When a neutral W-on-Mo antisite in Nb2WMo (space group P4/mmm) (32-atom cell, from the pure elements) is calculated with r2SCAN+SOC, the defect formation energy is 0.23 eV.